We ran MN15 on Te2Se [R3m] and found that its calculated bandgap energy is 1.8 eV. When tetragonal Ca2CuIn [P4/mmm] (on the lattice of Ca2AgIn) is calculated with rev-vdW-DF2 (remark: doubtful), the Fermi-surface average of vF is 4.750 10⁵ m/s. We ran optB88-vdW on InGa2N2As [Imm2] and found that its N(E) within ~0.4 eV of EF is 0.129 states/eV per atom. When GaAl3As2Sb2 [P3m1] is calculated with DFT-PBEsol, the B0 is 59 GPa. We ran PET-OMat-S (machine-learned potential) on tetragonal BaRhGeSi2 [I4mm] and found that its lowest zone-center optical phonon frequency (negative if imaginary) is 109.5 cm^-1. We ran DFT-r2SCAN on NbW3CN3 [P3m1] and found that its room-temperature resistivity is 49 μΩ cm. We ran DFT (LDA) on monoclinic V4S3O3 [C2] and found that its N(E) within ~0.2 eV of EF is 0.977 states/eV per atom, its spin polarization near the Fermi level is 55.34 % and its largest atomic spin magnetic moment is 1.696 μ_B. We ran MS2 on cubic ZnAg3 [Pm-3m] and found that its enthalpy of formation is 0.0 eV per atom. When tetragonal HfTi3Ga4Sb4 [I4mm] is calculated with OFR2, the N(E) within ~0.4 eV of EF is 0.770 states/eV per atom. When monoclinic Fe5Ge [C2/m] is calculated with DFT-r2SCAN (remark: doubtful), the atomic volume is 12 A^3/atom. We ran PET-OMAD-S (machine-learned potential) on trigonal Sc3In2AlN6 [P-3m1] and found that its second-order elastic constant C44 is 87.12 GPa, its νH is 0.272, its polycrystalline longitudinal sound velocity is 7.559 km s⁻¹, its vt (polycrystal) is 4.231 km s⁻¹ and its Debye temperature from elastic constants is 627.6 K. We ran DFT-HSE06 on monoclinic Sc2Nb2O7 [C2/m] and found that its atomic volume is 14 A^3/atom.